Computed values

Formula, Space group, System, Theory, Remark, Result, measured
Rh8Ni, I4/mmm, "(001) surface, 7.5 Å film", DFT-r2SCAN, -, density of states within about 0.2 eV of the Fermi level 1.858 states/eV per atom, -
L21 ScNi2Ga, -, "(110) face, 6.3 Å thick layer", r2SCAN+rVV10, -, density of states within about 0.2 eV of the Fermi level 0.646 states/eV per atom, -
HfTiCu, P4/nmm, -, r2SCAN+D3(BJ)-ATM, -, formation energy -0.13 eV per atom, -
rhombohedral Ti2In2N, "R-3m, No. 166", -, DFT-PBEsol, -, lowest optical phonon at the zone centre (negative if imaginary) 55.27 cm⁻¹, -
Sn2S3, -, "Sb substituting for S (2-fold site) in a sheet, 1 in 18", DFT-PBEsol, -, substitution energy 1.41 eV, -
Ba2MgAg2, P4/mbm, "Li substituting for Mg, 1 in 6", HISS, -, density of states within about 0.4 eV of the Fermi level 0.600 states/eV per atom, -
GaS, R-3m, "Fe substituting for S, 1 in 26", DFT-HSE06, doubtful: it includes the strain energy of another functional's geometry, substitution energy 4.28 eV, -
tetragonal LiYS2, "I4_1/amd, No. 141", "v_Y×, 32-atom host supercell, chemical potentials taken from the elemental phases", DFT-HSE06, doubtful: it includes the strain energy of another functional's geometry, formation energy 10.80 eV, -
rhombohedral CaI2, "R-3m, No. 166", -, HSE06+D3, -, computed band gap 4.70 eV, CaI2 (P-3m1): band gap 6.0 eV
La2Zr2O7, Fd-3m, "Lu substituting for La, 1 in 8", AM05, doubtful: it includes the strain energy of another functional's geometry, substitution energy 0.51 eV, -
monoclinic ordered Sn0.5Ge0.5Te, "C2, No. 5", "Bi_Sn (site 2 of 3), site fraction 1/9", WC, -, computed gap between filled and empty levels 0.000 eV, -
NbVMn2, -, "(110) film, about 10 Å thick, with Fe for the outermost Mn", DFT-HSE06, -, density of states within about 0.2 eV of the Fermi level 0.375 states/eV per atom, -